Simulation summary

Compound	Space group	Functional	Valence band effective density of states Nv at room temperature [cm⁻³]	Splitting between the top valence band and the next same-spin band [eV]	Energy separation between the spin-up and spin-down valence-band maxima [eV]
TiCrO4	C2/m	r2SCAN+U	1.8e+20	0.33	1.38
NiTl2Br5	I4mm	r2SCAN+U+rVV10	4.5e+19	0.00	0.14
IrRu11Ba20O48	Pm	DFT (r2SCAN)	3.5e+20	0.01	0.01
UK2Br4F2	C2/m	r2SCAN+U	7.6e+19	0.23	0.87